Computed values

[HSE06] Ca2Ir3V [No. 194], (10-10) face, 4.7 Å slab: theoretical VBM–CBM gap = 0.00 eV
[SCAN+rVV10] ordered Ga0.6Al0.4As [No. 8]: theoretical width of the largest electronic gap close to E_F = 1.304 eV, theoretical E_gap (HOMO-LUMO) = 1.304 eV [measured: Ga0.6Al0.4As (alloy, F-43m): band gap 1.92 eV (film, 296 K, band-edge photoluminescence peak energy, composition by AES)]
[LDA] ordered Mg3Ga0.5Al0.5 [No. 123], neutral antisite Ga on the Al sublattice, 64-atom cell, μ_i = μ_i(pure element) (remark: doubtful: it includes the strain energy of another functional's geometry): defect formation enthalpy ΔH_f = -0.36 eV
[r2SCAN] In3Se8Sn3 [No. 166], neutral In vacancy (6-fold site), supercell of 28 atoms: average outward relaxation of the first-neighbor shell around the defect = -0.041 angstrom, displacement d_max of the most displaced host atom = 0.470 angstrom
[HSE06] SSe5Sn6 [No. 12], (010) face, 12.6 Å slab: theoretical lowest direct bandgap = 1.162 eV
[r²SCAN+rVV10] RhB [P63/mmc]: DOS within ~0.2 eV of E_F = 0.125 states/eV per atom
[r²SCAN-L] FeMnAl2 [P4/mmm]: DOS within ~0.4 eV of E_F = 0.795 states/eV per atom, spin polarization around the Fermi energy = -46.21 %, largest on-site spin moment = 2.438 μ_B
[PET-OMat-S (machine-learned potential)] ThAsS [P4/nmm]: volume per atom = 22.5 A^3/atom
[SCAN] Cl6CsI [No. 166]: volume per atom = 32.1 A^3/atom
[r2SCAN] CuK2NbSe4 [No. 70], (010) face, 13.4 Å slab: theoretical lowest direct bandgap = 1.560 eV
[HSE06] Ni3Bi2Se2 [C2/m], neutral Se-on-Bi antisite (site 1 of 2), 28-atom cell: DOS within ~0.4 eV of E_F = 0.267 states/eV per atom
[PBEsol] CsCu2Cl2I [P21/m], (100) surface, 21.2 Å film: valence band maximum below the vacuum level = 4.49 eV
[PBEsol] Pb8SSe6Te [Cmmm], Sb substituting for Se (site 2 of 2), 1 in 12 (remark: doubtful): cell spin magnetic moment = 0.229 μ_B, largest on-site spin moment = 0.057 μ_B
[PET-OMat-S (machine-learned potential)] AlCCo2Y [No. 63]: bulk modulus = 139 GPa
[HSE06] trirutile O6Ta2V, substitutional Ge impurity at the O site (site 1 of 2), 1 out of 24 (remark: not the ground state; doubtful: it includes the strain energy of another functional's geometry): substitution energy = 9.46 eV
[rVV10] Zr3Se2Te4 [P-3m1], Bi substituting for Se, 1 in 8: DOS within ~0.4 eV of E_F = 0.342 states/eV per atom
[BEEF-vdW] Ga4Ir2RuSr [No. 166]: DOS within ~0.4 eV of E_F = 0.406 states/eV per atom
[PBEsol] BNi2 [No. 140], substitutional Mn impurity at the Ni site, 1 out of 16: substitution energy = 0.27 eV
[r2SCAN] AlAs2Ga4N3 [No. 1]: formation energy = -0.51 eV per atom
[HSE06] Cd3Hf2Mg2Zn [No. 69]: theoretical VBM–CBM gap = 0.00 eV
[r2SCAN] Ga10La2Ni [No. 139], (101) face, 12.7 Å slab: specific surface energy = 0.95 J m⁻²
[r2SCAN] CaCuO2 [No. 63]: volume per atom = 12.5 A^3/atom
[r2SCAN] Mg3NiO4 [No. 65]: length of lattice vector a = 5.918 angstrom, unit-cell edge length b = 8.382 angstrom, lattice parameter c = 2.972 angstrom
[r²SCAN+D3(BJ)] Al2Mg2S3Te2 [No. 164], isolated sheet, 2 monolayers: theoretical VBM–CBM gap = 2.70 eV
[HISS] NaS2Sc [No. 166], (11-20) face, 3.7 Å slab (remark: doubtful: it includes the strain energy of another functional's geometry): specific surface energy = 0.63 J m⁻²
[r2SCAN] CrTa12 [No. 166], (10-11) face, 9.2 Å slab: mean distance to the closest neighbouring atom = 2.676 angstrom, slab thickness between the outermost nuclei = 8.353 angstrom, shortest interatomic distance d_min = 2.508 angstrom
[optB88-vdW] V6WMo [Amm2]: DOS within ~0.4 eV of E_F = 1.301 states/eV per atom
[r2SCAN] NbS2Se6W3 [No. 44], substitutional Ga impurity at the W site (next to 6 Se), 1 out of 6 (remark: doubtful: it includes the strain energy of another functional's geometry): substitution energy = 3.59 eV
[r²SCAN+D4] vacancy-ordered double perovskite Rb2TeI6 [P4/mnc], neutral I vacancy (5-fold site), 36-atom cell: cell spin magnetic moment = 1 μ_B, largest on-site spin moment = 0.395 μ_B
[LDA] L12 Al3Ti [No. 221], substitutional Ir impurity at the Al site, 1 out of 24: DOS within ~0.4 eV of E_F = 0.487 states/eV per atom
[r2SCAN] PdSe2 [Pa-3], Al substituting for Pd, 1 in 8: length of lattice vector a = 6.245 angstrom, avg. dopant–NN distance (6 neighbors) = 2.609 angstrom, change in average atomic volume = 0.408 %
[r2SCAN] pyrochlore Ge2In2O7, substitutional Li impurity at the Ge site, 1 out of 8: cell spin magnetic moment = 3 μ_B, largest on-site spin moment = 0.320 μ_B